Calculated properties

Mg-Ti co-doped wurtzite GaN with 8.33% Mg and 8.33% Ti on the cation sites, (0001)-oriented film at 0% biaxial strain, single Ga40Mg4Ti4N48 special quasirandom structure, monodomain / r2SCAN+rVV10 (remark: not checked against measurements) / 33 component of the piezoelectric stress tensor e 0.99 C/m² / 31 component of the piezoelectric stress tensor e -0.43 C/m² / 15 component of the piezoelectric stress tensor e -0.26 C/m² / e31,eff of a substrate-clamped thin film -0.74 C/m²
amorphous InGaZnO4 with 6.9 OH per nm², F atom (in F6Mo; bonded to Mo; one of 3 alike) of reacted MoF6 (turned into F6MoO (with O from the slab, on In and Zn)), coverage 0.86 per nm² / PBEsol ΔSCF on r2SCAN+rVV10 geometries (remark: not checked against measurements; one small patch, and a learned potential made the glass; the surface is metastable, as it has a lower form; other products may be lower; less sure, as electrons probably drifted into a level that the hole pulls down) / F 1s CLS vs. Mo-bonded F in gas-phase MoF6 -3.28 eV
single ruthenium adatom on W(110) whose surface layer is a quarter Zn / transition-state theory on r2SCAN+rVV10 (remark: not checked against measurements; the added element's arrangement is assumed) / jump rate per path along the easiest diffusion direction at 25 °C 1.1e-13 s⁻¹ / jump rate per path along the easiest diffusion direction at 100 °C 1.4e-08 s⁻¹ / jump rate per path along the easiest diffusion direction at 250 °C 0.0085 s⁻¹ / jump rate per path along the easiest diffusion direction at 400 °C 14 s⁻¹
monoclinic HfO2, P incorporated on the Hf sublattice (P_Hf), charge 0, spin 1/2, about C1 symmetry, nucleus: O with 3 Hf at 2.08 to 2.14 Å, 2.8 Å from the atom with the most spin / r2SCAN on HSE06 geometries (remark: this charge is never the stable one) / electric quadrupole interaction constant eQV_zz/h of O-17 0.69 MHz / integrated spin magnetization in the atom's Voronoi volume 0.048 electrons
the reaction Al(N(CH3)2)2* → Al(N(CH3)2)* + N(CH3)2* on Al/Co-terminated CoAl(110) / optB88-vdW//rev-vdW-DF2 (remark: this method puts whole depositions too far uphill) / reaction energy for separately adsorbed reactants and products 0.17 eV
interstitial H at the Σ5 (210)[001] symmetric tilt grain boundary in fluorite NiSi2, one solute atom per 1.30 nm² / RPBE (remark: not checked against measurements; the cut leaves faces that lie above the crystal's plain ones) / Rice-Wang change in cleavage work per impurity atom (negative when embrittling), impurity at its minimum-energy site on either cleaved surface -0.86 eV
amorphous In-Ga oxide (In:Ga = 3:1), O atom (bonded to 3 In; 2.32 Å from the defect) at interstitial H (charge +1; as a hydroxyl; nearest metals In at 2.8 Å, Ga at 2.9 Å, In at 2.9 Å, In at 3.1 Å and In at 3.1 Å) / HSE06 on r2SCAN geometries (remark: such values missed their lab check; a learned potential made the glass; includes a lasting rearrangement of the glass) / ¹⁷O NMR quadrupolar coupling parameter C_Q 5.42 MHz
diamond cubic Si (space group Fd-3m), Sb on Si's site next to Te on Si's site, charge +1, atom: Si with 3 Si at 2.34 to 2.36 Å and 1 Te at 2.55 Å, 2.5 Å from the defect / HSE06 ΔSCF on r2SCAN geometries (remark: such values missed their lab check; one k-point can split like atoms by about 0.3 eV; the frozen core may make Si's shifts 10 to 20% too large) / change in silicon 2p binding energy from its perfect-crystal value 0.75 eV